compound; case; theory; remark; ΔE_rxn per additional molecule for a coverage change from 3.94 to 4.51 nm⁻² (exothermic if negative) [eV]; ΔE_rxn per additional molecule for a coverage change from 4.51 to 5.26 nm⁻² (exothermic if negative) [eV]
clean copper (100) surface; ordered monolayer of the sulfonic acid C18H38O3S (R-SO3H → RSO3* + ½ H2, R = octadecyl); rev-vdW-DF2; "not checked against measurements; a small difference, which magnifies errors"; -3.4; -2.1